Formula, Space group, System, Method, Remark, Result
BN, #194, "hexagonal layered structure stretched along [10-10], all other stress components relaxed", optB88-vdW, not checked against measurements, ε_eng at peak tensile stress 17.5 %
Ti(OiPr)4 adsorbed on bare GaAs(110), -, "molecular adsorbate, areal density 0.55 nm⁻²", r2SCAN+rVV10, this method missed its lab check, adsorbate binding energy E_b (more negative = stronger binding) -1.92 eV
amorphous Ga-Zn oxide (Ga:Zn = 1:5), -, "Ga atom (with a share of the trapped electrons; neighbours O at 1.91, 1.93 and 1.94 Å; nearest metal Zn at 2.54 Å; 1.44 Å from the defect) at an O vacancy with one H 2.1 Å away (charge -1; as H on metal; the missing O was bonded to 1 Ga and 2 Zn; the metals nearest to the vacant site are Ga at 1.4 Å, Zn at 1.7 Å, Zn at 1.7 Å, Zn at 2.9 Å and Ga at 3.2 Å)", LAK ΔSCF on r2SCAN geometries, "not checked against measurements; a learned potential made the glass; metals trap two of the electrons, and in HSE06 such forms are almost never as stable as charge +1; without the cell's charged background, about 0.2 eV higher per unit of positive charge", core-electron binding energy shift ΔCEBE of Ga 2p from the Ga mean in the defect-free film -0.33 eV
"SiF3-NHSiH3 + H3PO4 reaction in water (Si–N bond breaking, silicon nitride cluster model)", -, "associative path, 1 extra explicit water, 1 M etchant", ωB97M-V/SMD//B3LYP-D4, this method missed its lab check; ωB97M-V's Si-N barriers are far below those from measured etch rates, Gibbs free energy of activation ΔG‡ at 25 °C for the greatest climb from the reactants or any previously reached minimum 50.5 kJ mol⁻¹; base-10 logarithm of the per-bond Eyring rate in s⁻¹ at 25 °C and an etchant concentration of 1 mol L⁻¹ 3.9